Sr2ScSbO6 in C2/m, neutral Li interstitial, 30-atom cell, from the pure elements by HSE06 hybrid DFT (remark: doubtful: it includes the strain energy of another functional's geometry) => formation energy 2.8 eV
monoclinic Pb7Se3Te4 in Cm, #8, neutral vacancy on the Se sublattice (site 2 of 3), 42-atom cell, from the pure elements by MACE-MPA-0 (machine-learned potential) => formation energy 1.8 eV
hexagonal Y6AlTe2 in P-62m, #189, neutral Te-on-Y antisite defect (11-fold site), 27-atom cell, from the pure elements by HSE06 hybrid DFT (remark: doubtful: it includes the strain energy of another functional's geometry) => formation energy -1.5 eV
Rb2AgAsS4 in P-1, neutral Rb vacancy (8-fold site), 32-atom cell, from the pure elements by rev-vdW-DF2 (remark: doubtful: it includes the strain energy of another functional's geometry) => formation energy 3.5 eV
trigonal Ba2Mg6Ge3 in P31m, #157, neutral vacancy on the Ba sublattice, 33-atom cell, from the pure elements by PET-OMAD-S (machine-learned potential) => formation energy 2.8 eV
monoclinic Ga4Al3N5P2 in Cm, #8, neutral vacancy on the Ga sublattice (site 2 of 4), 28-atom cell, from the pure elements by SOGGA (remark: doubtful: it includes the strain energy of another functional's geometry) => formation energy 5.9 eV
cubic LaCu4In in F-43m, #216, neutral vacancy on the Cu sublattice, 24-atom cell, from the pure elements by r2SCAN meta-GGA => formation energy 0.9 eV
monoclinic Ge4Si3 in Cm, #8, neutral interstitial Li atom, 42-atom cell, Ge-rich by r²SCAN+rVV10 => formation energy 0.4 eV
CuInW2O8 in P2, neutral O vacancy (site 2 of 4), 24-atom cell, from the pure elements by WC (remark: doubtful: it includes the strain energy of another functional's geometry) => formation energy 5.1 eV
FeVO4-IV, neutral vanadium-on-Fe antisite defect, 24-atom cell, from the pure elements by r2SCAN meta-GGA (remark: not the ground state) => formation energy -2.7 eV
monoclinic Sn3GeSi2 in Cm, #8, neutral Ge-on-Sn antisite defect (next to 1 Ge and 3 Sn), 36-atom cell, from the pure elements by HSE06 hybrid DFT (remark: doubtful: it includes the strain energy of another functional's geometry) => formation energy 0.0 eV
monoclinic In6NP3As2 in Cm, #8, neutral vacancy on the P sublattice (site 2 of 3), 36-atom cell, from the pure elements by DFT-LDA (remark: doubtful: it includes the strain energy of another functional's geometry) => formation energy 1.9 eV
CdZn2STe2 in C222, neutral Te-on-Cd antisite, 24-atom cell, from the pure elements by PET-MAD-S 1.6 (machine-learned potential) => formation energy 2.4 eV
Ag2CdP2S6, neutral P-on-S antisite defect in a sheet, 33-atom cell, from the pure elements by r²SCAN+D4 => formation energy 2.1 eV
YSc3Al4N8 in Cm, neutral Sc vacancy (site 3 of 3), 64-atom cell, from the pure elements by PET-MAD-S 1.6 (machine-learned potential) => formation energy 8.7 eV
Ba2TiSnO6 in Amm2, neutral Sn interstitial, 30-atom cell, from the pure elements by r2SCAN meta-GGA => formation energy 10.1 eV
tetragonal YIrInGa4 in P4/mmm, #123, neutral In-on-Ga antisite defect, 28-atom cell, from the pure elements by DFT (PBEsol) => formation energy 0.5 eV
orthorhombic Hf2ZrN in Pnna, #52, neutral interstitial Zr, 32-atom cell, from the pure elements by r²SCAN+SOC (remark: doubtful: it includes the strain energy of another functional's geometry) => formation energy 4.4 eV
HfTi2Ge2 in P4/mbm, neutral Hf vacancy, 30-atom cell, from the pure elements by PET-MAD-S 1.6 (machine-learned potential) => formation energy 2.9 eV
ScRhNi4 in F-43m, neutral Rh vacancy, 24-atom cell, from the pure elements by SCAN+rVV10 (remark: doubtful: it includes the strain energy of another functional's geometry) => formation energy 1.9 eV
tetragonal CdHg2ZnTe4 in P-4m2, #115, neutral interstitial Te, 32-atom cell, from the pure elements by HSE06 hybrid DFT => formation energy 1.7 eV
CoNi2Cu in I-4m2, neutral Cu-on-Ni antisite (site 1 of 2), 36-atom cell, from the pure elements by BEEF-vdW (remark: doubtful: it includes the strain energy of another functional's geometry) => formation energy 0.3 eV
rhombohedral Mg2Ni3Si in R-3m, #166, neutral interstitial N atom, 24-atom cell, from the pure elements by BLYP (remark: doubtful: it includes the strain energy of another functional's geometry) => formation energy 1.2 eV
tetragonal Ti2V2GeSi in P4mm, #99, neutral vacancy on the Ti sublattice (next to 1 Ge and 4 Si), 24-atom cell, from the pure elements by MACE-MPA-0 (machine-learned potential) => formation energy 3.5 eV
cubic MoCo2Al in Fm-3m, #225, neutral Al-on-Co antisite defect, 32-atom cell, from the pure elements by PET-OMat-S (machine-learned potential) => formation energy 0.7 eV
cubic Ge3P4 in P-43m, #215, neutral interstitial Cu atom, 28-atom cell, Ge-rich by MACE-MPA-0 (machine-learned potential) => formation energy -0.8 eV
monoclinic Pb8S5SeTe2 in P2/m, #10, neutral Se-on-Pb antisite defect (next to 4 S and 2 Te), 32-atom cell, from the pure elements by r²SCAN+rVV10 => formation energy 2.1 eV
tetragonal Ca4Ag3Bi8 in P-4m2, #115, neutral vacancy on the Bi sublattice (site 2 of 4), 30-atom cell, from the pure elements by PET-OMAD-S (machine-learned potential) => formation energy 0.8 eV
Hf3ZrSe6Te2 in P2/m, neutral H interstitial, 24-atom cell, from the pure elements by rVV10 => formation energy 0.8 eV
RbK2I3 in P-3m1, neutral I vacancy (next to 3 K and 3 Rb), 24-atom cell, from the pure elements by r2SCAN meta-GGA => formation energy 4.0 eV
tetragonal Mg2MnIr5B2 in P4/mbm, #127, neutral B-on-Mn antisite defect, 40-atom cell, from the pure elements by r2SCAN meta-GGA (remark: not the ground state; doubtful: it includes the strain energy of another functional's geometry) => formation energy 0.7 eV
KNa2NiO2 in I4/mmm, neutral K vacancy, 30-atom cell, from the pure elements by r2SCAN meta-GGA (remark: doubtful: the cells may be in different spin or electronic states, so their differences needn't come from the stated change) => formation energy -0.1 eV